## Cl in place of Al at the coincident-lattice interface between the Al-terminated (001) face of θ-CuAl2 and the Ta-terminated (0001) face of WC-type TaN, most favorable segregation site, 1 solute per 1.08 nm², supercell with 3:15 surface cells, rotation angle 15°, in-plane strains in TaN of 0.1% and -3.7%
r²SCAN results
remark: an idealized interface, with no sites tried inside the TaN
shortest Cl-Al distance from the solute: 2.24 Å
shortest Cl-Cu distance from the solute: 3.04 Å
Bader partial charge of the Cl impurity atom: -1.00 e
volume of the Voronoi polyhedron around the Cl solute: 20.6 Å^3